Computed values

ErI₆In₂K (R3, no. 146) was studied in r²SCAN+rVV10 shifted to the HSE06 gap, where its long-wavelength limit of the optical refractive index n∞ equals 2.13, its optical dielectric constant equals 4.52, its real refractive index (589 nm) equals 2.26, its static electronic birefringence equals 0.059, its birefringence at 589 nm equals 0.082 and its Abbe value equals 11.
rubidium disulfide (Rb₂S₂) (P6̄2m, no. 189) was studied in r²SCAN+rVV10 shifted to the HSE06 gap, where its long-wavelength limit of the optical refractive index n∞ equals 1.78, its optical dielectric constant equals 3.18, its real refractive index (589 nm) equals 1.83, its static electronic birefringence equals 0.213, its birefringence at 589 nm equals 0.239 and its Abbe value equals 21.
Within r²SCAN+U shifted to the HSE06 gap, Fe₂O₁₂P₃Sn (R3̄c, no. 167) is found to have a long-wavelength limit of the optical refractive index n∞ of 1.95, an optical dielectric constant of 3.81, a real refractive index (589 nm) of 1.83, a static electronic birefringence of 0.153, a birefringence at 589 nm of 0.314 and an energy at which direct absorption first reaches 1 per micrometre of 1.88 eV.
Within r²SCAN shifted to the HSE06 gap with spin–orbit coupling, BiCl₆PbTl (P3̄1c, no. 163) is found to have a long-wavelength limit of the optical refractive index n∞ of 2.04, an optical dielectric constant of 4.17, a real refractive index (589 nm) of 2.15, a static electronic birefringence of 0.036, a birefringence at 589 nm of 0.036 and an Abbe value of 11.